NiSi on AlGaAs2(001) by r2SCAN → interface energy 1.45 J/m²
Si(111)/NiSi(100) heterointerface with Ge atoms occupying Si sites, at a coverage of 1.3 × 10¹⁴ atoms cm⁻² by HSE06 (remark: an idealized interface; the same calculation in r2SCAN failed its lab check) → shift of the electron barrier (doped less clean) -0.01 eV
trigonal MgBr2 (0001)/cubic SrO (100) stack by r²SCAN+rVV10 → work of separation 0.24 J/m², shortest distance across 3.40 Å, interface dipole -0.18 eV
Al0.1875In0.8125P/In0.75Al0.25As0.9375P0.0625 heterostructure on InP(001) by HSE06 + SOC → electron barrier from the first layer into the second -0.342 eV, hole barrier from the first layer into the second -0.398 eV, calculated first layer's gap 1.676 eV, calculated second layer's gap 0.936 eV
amorphous Y0.7Nb0.3O1.8 on 4H-SiC by r²SCAN with hybrid band edges (remark: a learned potential made the glass; this method failed a lab check: barrier for electrons) → electron barrier -0.207 eV
Cmc21 ZrGeTe4(010) on F-43m InSb(110) by r²SCAN+rVV10 → work of separation 0.19 J/m², shortest distance across 3.06 Å, interface dipole 0.28 eV
Co2Si/4H-SiC (0001) Schottky junction by r2SCAN → interface energy 2.14 J/m²
1L-MoSe2 with an a-BO1.29N0.14 overlayer by dielectric-dependent PBE0 (remark: a learned potential made the glass; this method failed its lab check) → calculated insulator gap 9.323 eV